WNi5Cu3 (001) surface (space group Pmmn)
functional: RPBE
RPBE molecular adsorption energy of H2O: -0.21 eV

CsSc6Sb2Te7 (space group P-31m)
functional: r2SCAN+rVV10
compression modulus: 22 GPa

Er5Pd2Cu2 (space group I4/mmm)
functional: r2SCAN
ρ: 10.09 g/cm³
decomposition energy (negative if stable): 35 meV atom⁻¹
DOS at the Fermi level: 0.69 per eV per atom

Ag2ZnBe3Al2Te8 (space group P1)
functional: HSE06
calculated smallest direct band-gap energy E_g,dir: 2.36 eV

Sr6O5S (space group C2/m)
functional: r2SCAN
compression modulus: 80 GPa

Nd2Ir2O7 (space group R-3)
functional: r2SCAN
ρ: 9.56 g/cm³
decomposition energy (negative if stable): 77 meV atom⁻¹

Ti3Au3C2 (0001) surface (space group P63/mmc)
functional: r2SCAN
surface formation energy: 0.9 J m-2

La5Sb2Te2 (space group I4/mmm)
functional: r2SCAN+rVV10
heat of formation: -1.5 eV per atom

NiIrIn3 (space group P21/m), (201) surface
functional: r2SCAN
remark: on (201), S next to Ir, H to Ni
r2SCAN activation energy for dissociation of adsorbed H2S: 0.38 eV
r2SCAN saddle-point energy for H2S dissociation: -0.43 eV

Mg3HfPd4Cd2 (space group C2/m)
functional: PBEsol
shear modulus μ: 37 GPa
modulus of elasticity: 99 GPa

sulvanite Cu3NbS4 (space group P-43m)
functional: r2SCAN
ρ: 4.15 g/cm³
decomposition energy (negative if stable): -60 meV atom⁻¹
cohesion energy: 4.45 eV per atom

Zn4TiW3O12 (space group Cm)
functional: r2SCAN
net spin moment: 0.0 μB per atom

Lu12Zr10GeSiO42 (-111) surface (space group P1)
functional: r2SCAN
remark: may be polar
surface formation energy: 1.3 J m-2

BaGe3O7 (space group P21)
functional: HSE06
net spin moment: 0.0 μB per atom

Ti7WN8 (space group Fm-3m)
functional: r2SCAN
compression modulus: 309 GPa

Cu5SeS3 (space group R3m), element: Cu, temperature: 600, vacancies: 0
functional: PET-MAD corrected by r2SCAN, by classical dynamics
log₁₀ D*_Cu (600 K, perfect crystal, value or upper limit): -5.75 log₁₀ of cm²/s
Cu diffusion activation energy E_a (pristine crystal, MD with a DFT-corrected MLIP): 0.27 eV

NiPd4Al (space group Cmmm)
functional: r2SCAN
ρ: 10.18 g/cm³
decomposition energy (negative if stable): 6 meV atom⁻¹
cohesion energy: 4.55 eV per atom
DOS at the Fermi level: 0.51 per eV per atom

Ta6Au7C4 (0001) surface (space group R-3m)
functional: r2SCAN
r2SCAN energy change on adsorption of H2O without dissociation: -0.23 eV

Hf3SiO8 (space group I-42m), silver interstitial defect
functional: the study of a defect (r2SCAN, against HSE06's band edges)
E_f(defect) at E_F = (E_V + E_C)/2 for the most favorable chemical potentials: 5.65 eV
E_f(Ag_i) at E_F = E_VBM + E_g/2 with μ_Ag at its elemental value: 5.65 eV

PbBiCuO2Se (space group P4/nmm)
functional: r2SCAN+rVV10
compression modulus: 52 GPa

Sc5Se6S2 (space group P21)
functional: r2SCAN+rVV10
average volume per atom: 24 Å³ per atom

CaBAsO5 (space group P31)
functional: r2SCAN
heat of formation: -2.4 eV per atom

Ni5Be4Zn (space group R-3m), interstitial H
functional: r2SCAN
interstitial hydrogen binding energy: -0.59 eV
relaxation volume of one H interstitial: 3.3 Å^3
change in total magnetic moment of the cell on adding one H atom: -2.29 μ_B

Ni11Ge3S2 (space group I4/mmm)
functional: r2SCAN+rVV10
average volume per atom: 12 Å³ per atom